Computed values

1. Au6CrHf [P4/mmm]: DFT (LDA) (remark: not the ground state) DOS near EF (about ±0.2 eV) 0.616 states/eV per atom, DOS spin polarization near EF 0.91 %, maximum atom-resolved spin moment 4.030 Bohr magnetons
2. SnCdO2 [Imma]: HSEsol theoretical bandgap 1.3 eV